DFT results

1. PbBiAl2O5F (P4/m, No. 83): r²SCAN average surface energy of the equilibrium crystal shape 0.41 J/m2, area fraction of the dominant facet family in the Wulff shape 81 %, particle flatness (Wulff model) 1, elongation of the Wulff polyhedron 2.44, equilibrium morphology sphericity 0.77, formation energy of a 5-nanometer particle -2.353 eV/atom
2. Hf5In2B8 (P-6m2): r²SCAN average surface energy of the equilibrium crystal shape 0.98 J/m2, area fraction of the dominant facet family in the Wulff shape 74 %, particle flatness (Wulff model) 5.48, elongation of the Wulff polyhedron 1, equilibrium morphology sphericity 0.59, formation energy of a 5-nanometer particle -0.726 eV/atom
3. LaHf2NbN4 (R-3m, No. 166): GGA-PBEsol average surface energy of the equilibrium crystal shape 1.37 J/m2, area fraction of the dominant facet family in the Wulff shape 89 %, particle flatness (Wulff model) 1.01, elongation of the Wulff polyhedron 1, equilibrium morphology sphericity 0.83, formation energy of a 5-nanometer particle -1.470 eV/atom
4. Sc7C2O6 (R-3m): r²SCAN average surface energy of the equilibrium crystal shape 0.67 J/m2, area fraction of the dominant facet family in the Wulff shape 66 %, particle flatness (Wulff model) 4.12, elongation of the Wulff polyhedron 1, equilibrium morphology sphericity 0.64, formation energy of a 5-nanometer particle -2.702 eV/atom
5. YCuO3 (Pbcm, No. 57): r2SCAN+U average surface energy of the equilibrium crystal shape 1.12 J/m2, particle flatness (Wulff model) 1.35, elongation of the Wulff polyhedron 1.03, equilibrium morphology sphericity 0.88, formation energy of a 5-nanometer particle -2.199 eV/atom
6. zinc blende BeSe: r2SCAN+rVV10 average surface energy of the equilibrium crystal shape 0.72 J/m2, area fraction of the dominant facet family in the Wulff shape 100 %, particle flatness (Wulff model) 1, elongation of the Wulff polyhedron 1, equilibrium morphology sphericity 0.90, formation energy of a 5-nanometer particle -0.841 eV/atom
7. K2CaTaAs3 (Pnma, No. 62): r²SCAN average surface energy of the equilibrium crystal shape 0.29 J/m2, area fraction of the dominant facet family in the Wulff shape 38 %, particle flatness (Wulff model) 1.83, elongation of the Wulff polyhedron 1.83, equilibrium morphology sphericity 0.80, formation energy of a 5-nanometer particle -0.644 eV/atom
8. NaCa2MgCo3Si3 (P4/nmm, No. 129): r2SCAN+rVV10 average surface energy of the equilibrium crystal shape 0.65 J/m2, area fraction of the dominant facet family in the Wulff shape 70 %, particle flatness (Wulff model) 4.56, elongation of the Wulff polyhedron 1, equilibrium morphology sphericity 0.64, formation energy of a 5-nanometer particle -0.262 eV/atom
9. HfRu3C (Pm-3m, No. 221): r²SCAN average surface energy of the equilibrium crystal shape 2.80 J/m2, area fraction of the dominant facet family in the Wulff shape 29 %, particle flatness (Wulff model) 1, elongation of the Wulff polyhedron 1, equilibrium morphology sphericity 0.97, formation energy of a 5-nanometer particle -0.109 eV/atom
10. Mg3Rh4Hg2H (I4/mmm, No. 139), face: (0 0 1): r²SCAN average surface energy of the equilibrium crystal shape 0.74 J/m2, area fraction of the dominant facet family in the Wulff shape 61 %, particle flatness (Wulff model) 3.08, elongation of the Wulff polyhedron 1, equilibrium morphology sphericity 0.74, formation energy of a 5-nanometer particle -0.184 eV/atom
11. L12 FePd3: r²SCAN average surface energy of the equilibrium crystal shape 1.74 J/m2, area fraction of the dominant facet family in the Wulff shape 50 %, particle flatness (Wulff model) 1, elongation of the Wulff polyhedron 1, equilibrium morphology sphericity 0.96, formation energy of a 5-nanometer particle 0.039 eV/atom
12. K2NiF4-type Ba2RuO4: r²SCAN average surface energy of the equilibrium crystal shape 0.68 J/m2, area fraction of the dominant facet family in the Wulff shape 48 %, particle flatness (Wulff model) 1.66, elongation of the Wulff polyhedron 1, equilibrium morphology sphericity 0.82, formation energy of a 5-nanometer particle -2.204 eV/atom